4H-SiC in P63mc, vacancy of C next to interstitial H, on the quasi-cubic site of C, net spin 1 μB at charge +2 and 0 μB at charge +1, in a metastable form at charge +2 by r2SCAN (remark: one charge is never the lowest (negative U); such values missed their lab check) => reorganization energy in charge state +2, from the optimized geometry of charge state +1 0.73 eV, SHR in charge state +2, from the geometry of charge state +1 17, 1D effective phonon energy ħΩ, charge +2, +2/+1 CCD 40 meV, reorganization energy in charge state +1, from the optimized geometry of charge state +2 0.77 eV, SHR in charge state +1, from the geometry of charge state +2 16, 1D effective phonon energy ħΩ, charge +1, +2/+1 CCD 44 meV